Relaxed structures from a DFT study of an ordered monolayer of the thiol C7H8S (R-SH → RS* + ½ H2, R = benzyl) on bare Ir(111)

They can include metastable forms, forms that only their symmetry keeps from distorting, and reference structures, such as a clean host or a free molecule. Many lattices were held, and may come from another functional. Learned potentials proposed many of the starting structures, and made any amorphous part.

A slab (14 C, 14 H, 24 Ir and 2 S atoms), relaxed in rev-vdW-DF2 with the first 12 atoms held:
54
Lattice="-8.1328 0 0 0 -4.6954 0 0 0 30" pbc="T T F"
Ir -5.422 -3.13 1
Ir -2.711 -3.13 1
Ir 0 -3.13 1
Ir -6.777 -0.783 1
Ir -4.066 -0.783 1
Ir -1.355 -0.783 1
Ir -6.777 -3.913 3.213
Ir -4.066 -3.913 3.213
Ir -1.355 -3.913 3.213
Ir -5.422 -1.565 3.213
Ir -2.711 -1.565 3.213
Ir 0 -1.565 3.213
Ir -5.43 -4.688 5.447
Ir -6.775 -2.351 5.402
Ir -4.059 -2.365 5.447
Ir -1.364 -2.34 5.448
Ir -8.124 -0.017 5.446
Ir -2.708 -0.004 5.404
Ir -8.123 -3.126 7.564
Ir -4.054 -0.779 7.568
Ir -5.424 -3.132 7.7
Ir -2.715 -3.13 7.71
Ir -6.779 -0.777 7.705
Ir -1.356 -0.784 7.704
S -2.156 -4.382 9.629
S -6.234 -2.035 9.617
H -0.749 -2.547 10.347
H -8.016 -4.122 10.432
H -4.703 -0.309 10.385
H -3.994 -1.941 10.467
C -0.815 -3.592 10.683
C -4.894 -1.345 10.701
C -1.16 -3.703 12.131
H -6.547 -3.136 12.067
H -2.488 -1.996 12.122
C -5.251 -1.405 12.164
H -8.018 -0.719 12.478
H -4.008 -4.393 12.615
C -2.045 -2.793 12.726
C -6.095 -2.379 12.712
C -0.58 -0.004 12.926
C -4.672 -0.463 13.024
C -2.332 -2.869 14.088
C -6.366 -2.398 14.081
C -0.859 -0.074 14.291
C -4.927 -0.493 14.394
H -7.035 -3.161 14.48
H -3.019 -2.147 14.532
C -1.733 -3.854 14.876
C -5.781 -1.458 14.928
H -0.39 -0.853 14.894
H -4.467 -4.439 15.04
H -1.95 -3.908 15.946
H -5.993 -1.475 16.001

A slab (14 C, 14 H, 24 Ir and 2 S atoms), relaxed in rev-vdW-DF2 with the first 12 atoms held:
54
Lattice="-8.1328 0 0 0 -4.6954 0 0 0 30" pbc="T T F"
Ir -5.422 -3.13 1
Ir -2.711 -3.13 1
Ir 0 -3.13 1
Ir -6.777 -0.783 1
Ir -4.066 -0.783 1
Ir -1.355 -0.783 1
Ir -6.777 -3.913 3.213
Ir -4.066 -3.913 3.213
Ir -1.355 -3.913 3.213
Ir -5.422 -1.565 3.213
Ir -2.711 -1.565 3.213
Ir 0 -1.565 3.213
Ir -5.429 -4.688 5.446
Ir -6.775 -2.351 5.402
Ir -4.058 -2.365 5.447
Ir -1.364 -2.34 5.449
Ir -8.125 -0.017 5.445
Ir -2.708 -0.004 5.404
Ir -8.123 -3.126 7.563
Ir -4.054 -0.779 7.567
Ir -5.424 -3.132 7.7
Ir -2.715 -3.129 7.711
Ir -6.778 -0.776 7.704
Ir -1.356 -0.783 7.705
S -2.152 -4.381 9.632
S -6.236 -2.036 9.615
H -0.731 -2.551 10.333
H -8.017 -4.134 10.45
H -4.671 -0.33 10.36
H -4.006 -1.978 10.483
C -0.811 -3.59 10.685
C -4.892 -1.354 10.696
C -1.167 -3.672 12.133
H -6.563 -3.101 12.088
H -2.486 -1.959 12.086
C -5.261 -1.374 12.157
H -8.031 -0.684 12.521
H -4.015 -4.357 12.579
C -2.052 -2.748 12.707
C -6.112 -2.333 12.719
C -0.595 -4.654 12.951
C -4.685 -0.415 13
C -2.35 -2.8 14.067
C -6.39 -2.325 14.087
C -0.884 -0.005 14.315
C -4.947 -0.417 14.369
H -7.064 -3.077 14.499
H -3.039 -2.069 14.493
C -1.762 -3.773 14.876
C -5.805 -1.37 14.919
H -0.423 -0.775 14.935
H -4.487 -4.352 15.003
H -1.989 -3.809 15.946
H -6.021 -1.365 15.991

A slab (14 C, 14 H, 24 Ir and 2 S atoms), relaxed in rev-vdW-DF2 with the first 12 atoms held:
54
Lattice="-8.1328 0 0 0 -4.6954 0 0 0 30" pbc="T T F"
Ir -5.422 -3.13 1
Ir -2.711 -3.13 1
Ir 0 -3.13 1
Ir -6.777 -0.783 1
Ir -4.066 -0.783 1
Ir -1.355 -0.783 1
Ir -6.777 -3.913 3.213
Ir -4.066 -3.913 3.213
Ir -1.355 -3.913 3.213
Ir -5.422 -1.565 3.213
Ir -2.711 -1.565 3.213
Ir 0 -1.565 3.213
Ir -2.718 -4.684 5.444
Ir -6.781 -2.355 5.417
Ir -4.06 -2.353 5.41
Ir -1.355 -2.347 5.432
Ir -8.123 0 5.433
Ir -5.422 -0.022 5.442
Ir -5.415 -3.173 7.574
Ir -1.341 -0.734 7.566
Ir -8.124 -3.137 7.683
Ir -2.696 -3.119 7.714
Ir -6.752 -0.81 7.721
Ir -4.075 -0.771 7.682
S -7.586 -1.978 9.621
S -3.494 -1.921 9.616
H -2.321 -4.596 10.274
H -6.418 -4.001 10.282
C -6.472 -3.001 10.738
H -5.485 -2.523 10.687
H -1.414 -1.385 10.713
C -2.395 -0.894 10.742
H -4.184 -3.815 11.831
H -0.124 -0.057 11.862
C -6.994 -3.022 12.137
C -2.93 -0.851 12.136
C -3.826 -4.554 12.553
C -7.895 -4.003 12.572
H -5.812 -1.324 12.739
H -1.763 -2.549 12.766
C -6.523 -2.085 13.065
C -2.467 -1.777 13.08
C -4.228 -4.479 13.888
C -0.162 -4.055 13.908
H -4.92 -3.696 14.198
H -0.857 -0.135 14.23
C -6.917 -2.137 14.401
C -2.865 -1.703 14.414
C -7.802 -3.128 14.827
C -3.743 -0.699 14.823
H -2.483 -2.433 15.131
H -6.525 -1.402 15.107
H -8.109 -3.178 15.876
H -4.052 -0.63 15.87

A slab (14 C, 14 H, 28 Ir and 2 S atoms), relaxed in rev-vdW-DF2 with the first 14 atoms held:
58
Lattice="-9.4882 -2.3477 0 0 -4.6954 0 0 0 30" pbc="T T F"
Ir -6.777 -5.478 1
Ir -4.066 -5.478 1
Ir -8.133 -3.13 1
Ir -5.422 -3.13 1
Ir -2.711 -3.13 1
Ir 0 -3.13 1
Ir -1.355 -0.783 1
Ir -8.133 -6.261 3.213
Ir -6.777 -3.913 3.213
Ir -4.066 -3.913 3.213
Ir -1.355 -3.913 3.213
Ir -5.422 -1.565 3.213
Ir -2.711 -1.565 3.213
Ir 0 -1.565 3.213
Ir -9.481 -7.028 5.443
Ir -8.132 -4.694 5.411
Ir -5.418 -4.687 5.44
Ir -2.724 -4.705 5.421
Ir -6.781 -2.355 5.448
Ir -4.071 -2.347 5.415
Ir -1.351 -2.347 5.421
Ir -6.786 -5.478 7.572
Ir -2.686 -3.163 7.597
Ir -1.391 -0.758 7.58
Ir -4.055 -5.486 7.722
Ir -8.133 -3.134 7.705
Ir -5.418 -3.135 7.699
Ir -0.018 -3.121 7.721
S -8.707 -4.335 9.631
S -4.556 -2.08 9.623
H -1.418 -0.959 9.999
H -6.859 -6.241 10.109
C -5.916 -6.045 10.65
H -5.758 -4.953 10.647
C -0.518 -1.095 10.633
H -0.078 -0.106 10.838
H -2.165 -3.242 10.932
H -4.47 -3.404 11.886
C -1.7 -2.939 11.877
C -0.812 -1.853 11.885
C -5.989 -1.882 12.061
C -5.196 -2.927 12.546
H -7.538 -5.156 12.569
C -6.914 -5.977 12.93
H -2.672 -4.472 13.043
C -1.997 -3.612 13.061
H -9.004 -2.978 13.105
C -0.214 -1.471 13.094
C -5.312 -3.355 13.872
H -4.689 -4.178 14.232
C -7.031 -6.406 14.251
C -1.429 -3.2 14.269
C -0.534 -2.129 14.282
C -6.228 -2.749 14.729
H -7.755 -5.92 14.909
H -1.677 -3.724 15.195
H -0.083 -1.796 15.221
H -6.32 -3.088 15.764

A slab (14 C, 14 H, 28 Ir and 2 S atoms), relaxed in rev-vdW-DF2 with the first 14 atoms held:
58
Lattice="-9.4882 -2.3477 0 0 -4.6954 0 0 0 30" pbc="T T F"
Ir -6.777 -5.478 1
Ir -4.066 -5.478 1
Ir -8.133 -3.13 1
Ir -5.422 -3.13 1
Ir -2.711 -3.13 1
Ir 0 -3.13 1
Ir -1.355 -0.783 1
Ir -8.133 -6.261 3.213
Ir -6.777 -3.913 3.213
Ir -4.066 -3.913 3.213
Ir -1.355 -3.913 3.213
Ir -5.422 -1.565 3.213
Ir -2.711 -1.565 3.213
Ir 0 -1.565 3.213
Ir -5.421 -4.701 5.414
Ir -0.008 -4.69 5.444
Ir -1.352 -2.352 5.426
Ir -6.782 -2.346 5.395
Ir -4.057 -2.35 5.413
Ir -8.132 -4.701 5.453
Ir -2.709 -4.714 5.459
Ir -2.728 -3.151 7.596
Ir -8.104 -3.102 7.593
Ir -5.424 -3.127 7.571
Ir -9.483 -5.477 7.704
Ir -6.776 -5.476 7.699
Ir -4.066 -5.46 7.721
Ir -1.379 -0.786 7.714
S -5.451 -5.738 9.612
S -0.45 -1.822 9.602
H -2.261 -3.359 10.143
H -4.936 -3.498 10.491
H -6.671 -3.928 10.62
C -1.824 -2.505 10.699
C -5.64 -4.285 10.789
H -2.573 -1.701 10.778
H -0.017 -4.476 11.223
C -1.255 -2.892 12.024
H -6.977 -6.239 12.148
C -0.334 -3.945 12.127
C -5.408 -4.756 12.19
H -3.805 -3.362 12.549
C -6.196 -5.771 12.753
C -4.409 -4.166 12.972
H -2.354 -1.387 13.117
C -1.643 -2.214 13.187
C -9.325 -6.676 13.371
H -8.636 -2.827 13.438
C -5.99 -1.483 14.069
C -4.206 -4.566 14.294
C -1.139 -2.594 14.432
C -0.233 -3.653 14.527
H -6.599 -2.284 14.494
C -4.996 -5.576 14.845
H -3.427 -4.082 14.887
H -1.451 -2.051 15.328
H -9.326 -6.3 15.501
H -4.836 -1.204 15.877

A slab (14 C, 14 H, 28 Ir and 2 S atoms), relaxed in rev-vdW-DF2 with the first 14 atoms held:
58
Lattice="-9.4882 -2.3477 0 0 -4.6954 0 0 0 30" pbc="T T F"
Ir -6.777 -5.478 1
Ir -4.066 -5.478 1
Ir -8.133 -3.13 1
Ir -5.422 -3.13 1
Ir -2.711 -3.13 1
Ir 0 -3.13 1
Ir -1.355 -0.783 1
Ir -8.133 -6.261 3.213
Ir -6.777 -3.913 3.213
Ir -4.066 -3.913 3.213
Ir -1.355 -3.913 3.213
Ir -5.422 -1.565 3.213
Ir -2.711 -1.565 3.213
Ir 0 -1.565 3.213
Ir -8.142 -4.698 5.419
Ir -5.419 -4.687 5.412
Ir -2.69 -4.702 5.439
Ir -0.001 -4.684 5.446
Ir -6.768 -2.354 5.427
Ir -4.061 -2.345 5.404
Ir -1.358 -2.353 5.458
Ir -6.78 -5.477 7.607
Ir -4.083 -5.486 7.564
Ir -8.086 -3.103 7.579
Ir -9.484 -5.478 7.72
Ir -2.743 -3.157 7.674
Ir -5.446 -3.133 7.719
Ir -1.349 -0.791 7.719
S -4.085 -3.004 9.614
S -0.682 -1.984 9.665
H -8.183 -2.88 9.844
H -5.003 -5.114 10.403
H -3.204 -5.113 10.453
H -7.965 -4.507 10.528
C -8.655 -3.645 10.5
C -4.111 -4.542 10.699
H -7.311 -6.305 11.589
C -8.873 -3.074 11.871
C -4.147 -4.107 12.125
H -6.299 -4.151 12.267
H -2.004 -3.973 12.292
C -8.044 -2.022 12.291
H -0.946 -2.092 12.476
C -5.366 -3.946 12.797
C -2.957 -3.831 12.809
C -0.286 -1.28 12.788
C -8.099 -6.243 13.6
H -7.432 -5.44 13.916
C -5.395 -3.529 14.128
C -2.985 -3.414 14.139
C -0.342 -0.804 14.099
C -8.991 -6.812 14.512
H -6.352 -3.404 14.638
H -2.047 -3.228 14.665
C -4.203 -3.258 14.803
H -1.057 -1.239 14.8
H -9.035 -6.441 15.539
H -4.224 -2.93 15.844

A slab (14 C, 14 H, 32 Ir and 2 S atoms), relaxed in rev-vdW-DF2 with the first 16 atoms held:
62
Lattice="-8.1328 4.6954 0 -2.7109 -4.6954 0 0 0 30" pbc="T T F"
Ir -2.711 -3.13 1
Ir -6.777 -0.783 1
Ir -4.066 -0.783 1
Ir -1.355 -0.783 1
Ir -8.133 1.565 1
Ir -5.422 1.565 1
Ir -2.711 1.565 1
Ir -6.777 3.913 1
Ir -5.422 -1.565 3.213
Ir -2.711 -1.565 3.213
Ir -9.488 0.783 3.213
Ir -6.777 0.783 3.213
Ir -4.066 0.783 3.213
Ir -1.355 0.782 3.213
Ir -8.133 3.13 3.213
Ir -5.422 3.13 3.213
Ir -4.074 -2.35 5.423
Ir -1.354 -2.34 5.426
Ir -8.141 -0.002 5.423
Ir -5.421 0.008 5.426
Ir -2.697 0.002 5.446
Ir -6.764 2.349 5.446
Ir -4.063 2.342 5.42
Ir -8.13 4.691 5.42
Ir -2.724 -3.095 7.601
Ir -4.062 -0.817 7.588
Ir -6.789 -0.748 7.601
Ir -8.128 1.53 7.589
Ir -5.42 -3.121 7.698
Ir -9.486 -0.772 7.698
Ir -1.358 -0.791 7.702
Ir -5.425 1.556 7.703
S -4.06 1.792 9.592
S -8.128 4.139 9.592
H -8.245 1.739 10.144
H -4.154 -0.608 10.151
C -3.954 0.306 10.739
C -8.029 2.649 10.734
H -6.486 -0.651 10.93
H -2.431 -2.996 10.958
H -2.902 0.299 11.07
H -6.975 2.627 11.056
C -2.131 -2.403 11.827
C -6.199 -0.061 11.806
C -4.917 0.504 11.863
C -8.979 2.854 11.866
H -4.007 -2.682 12.849
H -8.086 -0.352 12.803
C -3.016 -2.223 12.89
C -7.098 0.111 12.858
C -4.569 1.278 12.981
H -3.577 1.737 13.032
C -8.615 3.631 12.977
H -7.621 4.087 13.014
C -2.64 -1.461 13.998
C -1.371 -0.874 14.034
C -6.738 0.87 13.974
C -5.472 1.46 14.028
H -3.339 -1.312 14.825
H -7.447 1.014 14.792
H -1.071 -0.268 14.893
H -5.185 2.064 14.893

A slab (14 C, 14 H, 32 Ir and 2 S atoms), relaxed in rev-vdW-DF2 with the first 16 atoms held:
62
Lattice="-10.8437 0 0 0 -4.6954 0 0 0 30" pbc="T T F"
Ir -8.133 -3.13 1
Ir -5.422 -3.13 1
Ir -2.711 -3.13 1
Ir 0 -3.13 1
Ir -9.488 -0.783 1
Ir -6.777 -0.783 1
Ir -4.066 -0.783 1
Ir -1.355 -0.783 1
Ir -9.488 -3.913 3.213
Ir -6.777 -3.913 3.213
Ir -4.066 -3.913 3.213
Ir -1.355 -3.913 3.213
Ir -8.133 -1.565 3.213
Ir -5.422 -1.565 3.213
Ir -2.711 -1.565 3.213
Ir 0 -1.565 3.213
Ir -10.84 -4.692 5.411
Ir -8.127 -4.689 5.445
Ir -4.069 -2.352 5.4
Ir -6.786 -2.348 5.413
Ir -1.345 -2.336 5.446
Ir -5.436 -0.01 5.431
Ir -2.703 -0.002 5.419
Ir -9.491 -2.356 5.452
Ir -5.388 -3.159 7.595
Ir -2.76 -3.101 7.579
Ir -9.496 -0.78 7.574
Ir -4.073 -0.791 7.612
Ir -8.131 -3.136 7.707
Ir -0.009 -3.126 7.707
Ir -6.75 -0.79 7.7
Ir -1.381 -0.781 7.693
S -0.618 -4.356 9.607
S -7.237 -2.073 9.611
H -2.764 -3.179 9.981
H -9.509 -1.411 10.219
H -4.322 -0.295 10.382
C -1.986 -3.607 10.641
H -8.298 -0.129 10.583
C -8.533 -1.2 10.679
H -1.499 -2.782 11.188
C -3.744 -0.602 11.264
C -2.521 -4.67 11.543
H -10.037 -3.132 11.837
H -5.168 -2.11 11.855
C -8.454 -1.685 12.086
C -4.226 -1.612 12.099
C -9.316 -2.696 12.538
H -6.859 -0.335 12.643
C -1.79 -0.383 12.67
H -0.831 -4.601 12.89
C -7.522 -1.139 12.981
C -3.504 -1.996 13.231
C -2.28 -1.381 13.514
C -9.257 -3.143 13.858
H -3.883 -2.792 13.878
H -9.928 -3.935 14.201
C -7.45 -1.597 14.296
H -1.7 -1.686 14.389
C -8.32 -2.597 14.739
H -6.718 -1.161 14.982
H -8.266 -2.954 15.77

A slab (14 C, 14 H, 32 Ir and 2 S atoms), relaxed in rev-vdW-DF2 with the first 16 atoms held:
62
Lattice="-6.7773 -2.3477 0 1.3555 -7.0432 0 0 0 30" pbc="T T F"
Ir -5.422 -7.826 1
Ir -2.711 -7.826 1
Ir -4.066 -5.478 1
Ir -1.355 -5.478 1
Ir -5.422 -3.13 1
Ir -2.711 -3.13 1
Ir 0 -3.13 1
Ir -1.355 -0.783 1
Ir -4.066 -8.608 3.213
Ir -5.422 -6.261 3.213
Ir -2.711 -6.261 3.213
Ir 0 -6.261 3.213
Ir -4.066 -3.913 3.213
Ir -1.355 -3.913 3.213
Ir -2.711 -1.565 3.213
Ir 0 -1.565 3.213
Ir -4.062 -7.047 5.438
Ir -1.36 -7.05 5.423
Ir -5.427 -4.701 5.423
Ir -2.728 -4.702 5.416
Ir -0.002 -4.691 5.414
Ir -1.351 -2.351 5.44
Ir -4.069 -2.343 5.415
Ir -0.016 -0.006 5.415
Ir -5.417 -7.86 7.593
Ir -1.375 -5.445 7.594
Ir -2.705 -3.165 7.593
Ir -5.44 -3.097 7.594
Ir -2.705 -7.827 7.703
Ir -4.061 -5.452 7.707
Ir 0.008 -3.132 7.701
Ir -1.351 -0.756 7.705
S -5.424 -5.734 9.592
S -2.713 -1.038 9.591
H -1.246 -5.687 10.164
H -5.31 -3.339 10.163
C -1.446 -6.601 10.751
C -5.509 -4.253 10.751
H -5.687 -7.998 10.939
H -2.975 -3.295 10.938
H -2.495 -6.591 11.089
H 0.22 -1.894 11.092
C 0.806 -6.249 11.808
C -3.256 -3.898 11.806
C -0.477 -6.814 11.865
C -4.537 -4.466 11.863
H -4.077 -8.326 12.799
H -1.362 -3.622 12.797
C -5.067 -8.786 12.853
C -2.35 -4.086 12.85
H -1.811 -8.06 13.025
C -0.82 -7.602 12.974
H -5.867 -5.719 13.022
C -4.876 -5.258 12.971
C -3.967 -5.455 14.01
C -2.702 -4.861 13.957
C -1.267 -0.755 14.015
C -0.001 -0.166 13.962
H -1.988 -5.016 14.769
H -6.065 -2.669 14.775
H -4.248 -6.072 14.867
H -1.551 -1.369 14.873
